First-principles data

Compound	Symmetry	Method	Longitudinal speed of sound in a polycrystal [km/s]	Transverse speed of sound in a polycrystal [km/s]	Elastic Debye temperature [K]
InCu4Pd	No. 216	SevenNet-0 (machine-learned potential)	4.205	1.679	235.3